At the HSE level, Zr2CoPtCu2Al2 (P-4m2, tetragonal) shows a DOS within ~0.2 eV of E_F of 0.497 states/eV per atom.